Formula & Symmetry & System & Functional & Result \\
\hline
β-Ga2O3 & C2/m & N on O's site next to Sn on Ga's site, charge +1, spin 1/2, on the Ga site with 6 O at a mean 2.00 Å and the O site with 3 Ga at a mean 1.87 Å, about Cs symmetry, nucleus: Ga with 3 O at 1.82 to 1.85 Å and 1 N at 1.89 Å, 1.89 Å from the atom with the most spin, mean of 2 alike & PBEsol on HSE06 geometries & C$_{Q}$(⁶⁹Ga) 15.6 MHz; net unpaired spin inside the atomic Voronoi polyhedron 0.000 electrons \\
GaN (gallium(III) nitride) & - & B$_{\mathrm{Ga}}$-Ga$_{\mathrm{i}}$ associate, charge 0, spin 1/2, about Cs symmetry, nucleus: Ga with 4 N at 1.97 to 2.01 Å, 2.5 Å from the atom with the most spin & DFT-HSE06 & C$_{Q}$(⁶⁹Ga) 12.0 MHz; nuclear quadrupole coupling asymmetry η 0.49; net unpaired spin inside the atomic Voronoi polyhedron 0.012 electrons; integrated s spin density inside the atomic PAW sphere 0.002 electrons; N$_{p}$↑ − N$_{p}$↓ in the atom's PAW sphere 0.003 electrons; d-projected spin magnetization within the atom's PAW sphere 0.004 electrons \\